Calculated properties

tetragonal ZnSn₂Mg₃O₆ (space group P4mm), at p = 1.5 GPa / DFT (LDA) / CBM effective mass: 0.34 m0